HSE06 + spin-orbit coupling predicts that p-type carriers in BaCa2O3 [P-3m1] has a Seebeck coefficient S at T = 600 K and doping concentration 1e+18 cm⁻³ of 764 uV/K, a Seebeck coefficient S at T = 600 K and doping concentration 1e+19 cm⁻³ of 566 uV/K, a Seebeck coefficient S at T = 600 K and doping concentration 1e+20 cm⁻³ of 373 uV/K and a Seebeck coefficient S at T = 600 K and doping concentration 1e+21 cm⁻³ of 206 uV/K.
HSE06 + spin-orbit coupling predicts that p-type carriers in Ag2InBSe4 [I-4] has a Seebeck coefficient S at T = 600 K and doping concentration 1e+18 cm⁻³ of 724 uV/K, a Seebeck coefficient S at T = 600 K and doping concentration 1e+19 cm⁻³ of 526 uV/K, a Seebeck coefficient S at T = 600 K and doping concentration 1e+20 cm⁻³ of 330 uV/K and a Seebeck coefficient S at T = 600 K and doping concentration 1e+21 cm⁻³ of 148 uV/K.